{"compound": "β-W-type Nb3In", "system": "Mn on the In site (Mn_In), 1 of 8 replaced", "method": "HSE06", "density of states within about 0.4 eV of the Fermi level [states/eV per atom]": 0.914}
{"compound": "(101)-oriented V3Cr2Ru surface", "space_group": "P4/mmm, tetragonal", "system": "thickness t = 8.3 Å", "method": "r²SCAN", "density of states within about 0.2 eV of the Fermi level [states/eV per atom]": 0.805}
{"compound": "Nb4CoIr3", "space_group": "Pm, monoclinic", "method": "MACE-MPA-0 (machine-learned potential)", "formation energy [eV/atom]": -0.37}
{"compound": "(100)-oriented Cs2MnF2Cl4 surface", "space_group": "I4/mmm, tetragonal", "system": "thickness t = 6.9 Å", "method": "HISS", "electron affinity [eV]": 5.51}
{"compound": "Sr2Ag4Te3S", "space_group": "Amm2, orthorhombic", "method": "LDA", "remark": "doubtful: it includes the strain energy of another functional's geometry", "energy of mixing from SrAg2Te2 and SrAg2S2 in the I4/mmm structure [meV/atom]": 23.98}
{"compound": "Hf3C2O", "space_group": "C2/m", "system": "(100) surface, 9.7 Å film", "method": "v2-sregTM", "density of states within about 0.2 eV of the Fermi level [states/eV per atom]": 0.527}
{"compound": "(110)-oriented MgScHfFe surface", "space_group": "P4mm, tetragonal", "system": "thickness t = 6.5 Å", "method": "HSE06", "calculated band gap [eV]": 0.00}
{"compound": "(010)-oriented Nb5Cr surface", "space_group": "Cmmm, orthorhombic", "system": "thickness t = 20.0 Å", "method": "HSE12s", "density of states within about 0.2 eV of the Fermi level [states/eV per atom]": 0.985}
{"compound": "Sc6GeTe3S2", "space_group": "C2, monoclinic", "method": "HISS", "calculated band gap [eV]": 0.00}
{"compound": "WMoSeTe3", "system": "Bi on the Te site (Bi_Te) (site 1 of 3) in a sheet, 1 of 18 replaced", "method": "TM", "remark": "doubtful: it includes the strain energy of another functional's geometry", "substitution energy [eV]": 1.57}
{"compound": "La3Pd2CuAl3", "space_group": "P-62m, hexagonal", "method": "SOGGA", "remark": "doubtful: it includes the strain energy of another functional's geometry", "formation energy [eV/atom]": -0.62}
{"compound": "LaYP2", "space_group": "R-3m, rhombohedral", "method": "WC", "density of states within about 0.4 eV of the Fermi level [states/eV per atom]": 0.155}